DFT results

We ran DFT (PBEsol) on the Cl adatom on the (111) surface of cubic Co (Fm-3m, No. 225) (Cl in a mid-terrace fcc site on unreconstructed vicinal (332), coordinated to 3 terrace Co, close-packed B-type steps (triangular microfacet), terrace width 11.3 Å, one Cl per 7.3 Å of step) (remark: not checked against measurements) and found that its energy relative to its best terrace site is 0.00 eV.
We ran RPBE on rescaled PBEsol geometries on the Cl adatom on the (111) surface of cubic Rh (Fm-3m, No. 225) (non-reconstructed (332) vicinal, 12.3 Å terraces separated by close-packed type-B steps with triangular microfacets, Cl occupying fcc step sites 8.0 Å apart along the step, each binding 2 Rh on the step edge and 1 in the terrace) (remark: not checked against measurements) and found that its energy relative to its best terrace site is -0.20 eV.
We ran r²SCAN+rVV10 on rescaled PBEsol geometries on the Cu adatom on the (100) surface of cubic TiN (Fm-3m, No. 225) (unreconstructed vicinal (501) surface, step along [010], 10.5 Å terraces, one Cu per 8.4 Å of step, Cu at mid-terrace bonded to 1 terrace N and 3 terrace Ti) (remark: not checked against measurements) and found that its energy relative to its best terrace site is 0.02 eV.
We ran r²SCAN+rVV10 on rescaled PBEsol geometries on the Br adatom on the (111) surface of cubic Cu (Fm-3m, No. 225) (unreconstructed vicinal (557), A-type steps, 12.4 Å terraces, one Br per 7.6 Å of step, Br in an hcp site at the step, bound to 2 edge and 1 terrace Cu atoms) (remark: not checked against measurements) and found that its energy relative to its best terrace site is -0.26 eV.
When the H adatom on the (111) surface of cubic Ir (Fm-3m, No. 225) (unreconstructed vicinal (332), close-packed B-type steps (triangular microfacet), terrace width 12.5 Å, one H per 8.1 Å of step length, H at a step site bound to 2 step-edge Ir) is calculated with r²SCAN+rVV10 on rescaled PBEsol geometries (remark: not checked against measurements), the energy relative to its best terrace site is -0.08 eV.